Simulation summary

| Formula | System | Method | Remark | Result |
|---|---|---|---|---|
| amorphous In-Ga oxide (In:Ga = 2:1) | In atom (bonded to 5 O; 3.93 Å from the defect) at an O vacancy holding one H (charge -1; as H on metal; the missing O was bonded to 2 In and 1 Ga; nearest metals Ga at 1.8 Å, In at 2.0 Å, In at 2.4 Å, In at 3.4 Å and In at 3.5 Å) | r2SCAN meta-GGA | such values missed their lab check, which had only other elements; a learned potential made the glass; it may ionize in a larger cell; metals trap two of the electrons, and in HSE06 such forms are almost never as stable as charge +1; includes a lasting rearrangement of the glass; the sign means little, as η is near 1 | ¹¹⁵In NQCC (C_Q) 104 MHz; EFG asymmetry parameter η 0.98 |
| amorphous In-Zn mixed oxide with a molar In-to-Zn ratio of 1:1 | In atom (bonded to 6 O; 3.41 Å from the defect) at interstitial H (charge -1; as a hydroxyl; nearest metals In at 2.6 Å, In at 2.7 Å, In at 3.2 Å, In at 3.2 Å and In at 3.4 Å) | LAK on r2SCAN geometries | such values missed their lab check, which had only other elements; a learned potential made the glass; it may ionize in a larger cell; metals trap two of the electrons, and in HSE06 such forms are almost never as stable as charge +1 | ¹¹⁵In NQCC (C_Q) -86 MHz |
| non-crystalline In–Ga–Zn oxide with [In]:[Ga]:[Zn] = 3:2:1 | In atom (bonded to 5 O; 3.18 Å from the defect) at an O vacancy with two H 2.1 and 4.1 Å away (charge +2; as one H on metal and a hydroxyl; the missing O was bonded to 1 In and 2 Ga; the metals nearest to the vacant site are Ga at 2.4 Å, In at 2.5 Å, Ga at 2.6 Å, In at 3.2 Å and In at 3.3 Å) | r2SCAN meta-GGA | such values missed their lab check, which had only other elements; a learned potential made the glass | ¹¹⁵In NQCC (C_Q) 113 MHz; EFG asymmetry parameter η 0.71 |
| amorphous In-Ga mixed oxide with a molar In-to-Ga ratio of 3:1 | In atom (bonded to 5 O; 3.46 Å from the defect) at an O vacancy holding one H (charge +1; as H on metal; the missing O was bonded to 4 In; nearest metals In at 2.2 Å, In at 2.4 Å, In at 2.6 Å, In at 2.7 Å and Ga at 2.9 Å) | HSE06 on r2SCAN geometries | such values missed their lab check, which had only other elements; a learned potential made the glass | ¹¹⁵In NQCC (C_Q) -140 MHz |
| amorphous In-Zn mixed oxide with a molar In-to-Zn ratio of 5:1 | In atom (bonded to 5 O; to 6 O without the defect; 2.65 Å from the defect) at an O vacancy (charge 0; the missing O was bonded to 3 In; nearest metals In at 1.5 Å, In at 1.9 Å, In at 2.7 Å, In at 2.8 Å and Zn at 2.9 Å) | r2SCAN meta-GGA | such values missed their lab check, which had only other elements; a learned potential made the glass; the sign means little, as η is near 1 | ¹¹⁵In NQCC (C_Q) 250 MHz; EFG asymmetry parameter η 0.93 |
| amorphous In2O3 | In atom (bonded to 6 O at 2.10 to 2.38 Å), pristine structure from quench run 6 | r2SCAN meta-GGA | such values missed their lab check, which had only other elements; a learned potential made the glass | ¹¹⁵In NQCC (C_Q) -223 MHz; EFG asymmetry parameter η 0.88 |
| amorphous In-Zn oxide (In:Zn = 1:5) | In atom (bonded to 5 O at 2.06 to 2.43 Å), defect-free, quenched sample 4 | HSE06 on r2SCAN geometries | such values missed their lab check, which had only other elements; a learned potential made the glass; the sign means little, as η is near 1 | ¹¹⁵In NQCC (C_Q) 260 MHz |
| amorphous In-Zn mixed oxide with a molar In-to-Zn ratio of 2:1 | In atom (bonded to 5 O; 3.60 Å from the defect) at an O vacancy holding two H (charge 0; as two H on metals; the missing O was bonded to 3 In and 1 Zn; nearest metals In at 2.0 Å, In at 2.1 Å, In at 2.4 Å, Zn at 2.7 Å and In at 3.3 Å) | HSE06 on r2SCAN geometries | such values missed their lab check, which had only other elements; a learned potential made the glass | ¹¹⁵In NQCC (C_Q) 224 MHz |
| amorphous In-Ga-Zn oxide (In:Ga:Zn = 2:1:2) | In atom (bonded to 5 O; 2.75 Å from the defect) at two interstitial H from a split H2 (charge 0; as one H on metal and a hydroxyl; the metals nearest to either H are Zn at 1.6 Å, In at 2.7 Å, In at 2.8 Å, Zn at 2.8 Å and In at 3.1 Å) | HSE06 on r2SCAN geometries | such values missed their lab check, which had only other elements; a learned potential made the glass | ¹¹⁵In NQCC (C_Q) 87 MHz |
| non-crystalline In–Ga–Zn oxide with [In]:[Ga]:[Zn] = 3:1:1 | In atom (bonded to 4 O; to 5 O without the defect; 2.86 Å from the defect) at an O vacancy holding one H (charge +1; as H on metal; the missing O was bonded to 2 In, 1 Ga and 1 Zn; nearest metals Ga at 1.8 Å, Zn at 2.3 Å, In at 2.6 Å, In at 2.9 Å and In at 3.1 Å) | LAK on r2SCAN geometries | such values missed their lab check, which had only other elements; a learned potential made the glass | ¹¹⁵In NQCC (C_Q) -343 MHz |
| amorphous In-Ga-Zn oxide (In:Ga:Zn = 2:3:1) | In atom (bonded to 5 O at 2.05 to 2.25 Å), defect-free, quenched sample 5 | HSE06 on r2SCAN geometries | such values missed their lab check, which had only other elements; a learned potential made the glass; the sign means little, as η is near 1 | ¹¹⁵In NQCC (C_Q) 195 MHz |
| amorphous In-Ga oxide (In:Ga = 1:1) | In atom (bonded to 6 O; 3.52 Å from the defect) at an O vacancy (charge +2; the missing O was bonded to 1 In and 2 Ga; nearest metals Ga at 2.1 Å, In at 2.3 Å, Ga at 2.4 Å, Ga at 3.0 Å and In at 3.5 Å) | r2SCAN meta-GGA | such values missed their lab check, which had only other elements; a learned potential made the glass | ¹¹⁵In NQCC (C_Q) 109 MHz; EFG asymmetry parameter η 0.27 |
| non-crystalline In–Ga–Zn oxide with [In]:[Ga]:[Zn] = 4:1:1 | In atom (bonded to 6 O; 2.55 Å from the defect) at interstitial H (charge +1; as a hydroxyl; nearest metals In at 2.5 Å, Zn at 2.5 Å, In at 2.6 Å, In at 2.8 Å and In at 3.0 Å) | HSE06 on r2SCAN geometries | such values missed their lab check, which had only other elements; a learned potential made the glass | ¹¹⁵In NQCC (C_Q) -317 MHz |
| non-crystalline In–Ga–Zn oxide with [In]:[Ga]:[Zn] = 5:1:6 | In atom (bonded to 5 O; to 6 O without the defect; 2.90 Å from the defect) at interstitial H (charge -1; as a hydroxyl; nearest metals Zn at 2.3 Å, Zn at 2.6 Å, In at 2.7 Å, In at 2.9 Å and In at 2.9 Å) | r2SCAN meta-GGA | such values missed their lab check, which had only other elements; a learned potential made the glass; it may ionize in a larger cell; metals trap two of the electrons, and in HSE06 such forms are almost never as stable as charge +1; includes a lasting rearrangement of the glass | ¹¹⁵In NQCC (C_Q) -162 MHz; EFG asymmetry parameter η 0.45 |
| amorphous In-Zn mixed oxide with a molar In-to-Zn ratio of 1:3 | In atom (bonded to 6 O; 3.46 Å from the defect) at interstitial H (charge -1; as H on metal; nearest metals Zn at 1.6 Å, Zn at 1.7 Å, Zn at 2.0 Å, Zn at 2.6 Å and Zn at 3.4 Å) | r2SCAN meta-GGA | such values missed their lab check, which had only other elements; a learned potential made the glass; usually not the lowest form at this charge; the sign means little, as η is near 1 | ¹¹⁵In NQCC (C_Q) 230 MHz; EFG asymmetry parameter η 0.99 |
| amorphous In-Ga-Zn oxide (In:Ga:Zn = 1:1:2) | In atom (bonded to 6 O at 2.10 to 2.32 Å), defect-free, quenched sample 8 | HSE06 on r2SCAN geometries | such values missed their lab check, which had only other elements; a learned potential made the glass | ¹¹⁵In NQCC (C_Q) -134 MHz |